First-principles data

SnZnTe2 (R3m, no. 160), free-standing 2D crystal, 1 monolayer by TPSS (remark: doubtful) -> electron affinity 3.73 eV
cuprite-type Ag2O, (111) face, t_film = 10.9 Å by WC -> electron affinity 4.67 eV
rock-salt CdO, (001) face, t_film = 9.4 Å by HSE06 -> electron affinity 4.68 eV
ordered In0.5Ga0.5S0.75Te0.25 (Cm, no. 8), free-standing 2D crystal, 2 layers thick by LDA (remark: doubtful) -> electron affinity 4.70 eV
ordered Cd0.5Zn0.5Te (P3m1, no. 156), (11-20) face, t_film = 13.3 Å by PBEsol -> electron affinity 3.75 eV
Ca4Sb2Se (P-6m2), (11-20) surface, 9.9 Å film by PBE -> electron affinity 1.34 eV
tetragonal HfO2, (100) face, t_film = 7.2 Å by PBE -> electron affinity 2.03 eV [lab value: HfO2 (phase not stated): electron affinity 2.7 eV]
LiSbTe2 (P-3m1, no. 164), (10-10) face, t_film = 7.4 Å by r²SCAN -> electron affinity 4.02 eV
ordered GeS0.5Se0.5 (Pmc21, no. 26), free-standing 2D crystal, 3 layers thick by HSE06@PBE (remark: doubtful) -> electron affinity 3.25 eV
CuH (P63mc), (10-10) surface, 12.2 Å film by PBE+D3 -> electron affinity 3.84 eV
InAlAsSb (P3m1), (11-20) surface, 4.3 Å film by LDA -> electron affinity 3.98 eV
In2GaAsP2 (Cc, no. 9), (010) face, t_film = 12.3 Å by r2SCAN+D3(BJ) -> electron affinity 4.01 eV